Ir(111), with a quarter layer of O in fcc hollows (2×2), surface O atom (bonded to 3 Ir, and to Al of the adsorbate; 0.1 Å above the adsorbate-free surface's top heavy atom) beside intact adsorbed AlMe2(OiPr), coverage 0.98 per nm²; r2SCAN+rVV10 (remark: at best metastable, as a reacted form is lower); O-Ir bond length (min) 2.09 Å; largest bond length d(O–Ir) 2.15 Å; surface–adsorbate O–Al bond length 1.86 Å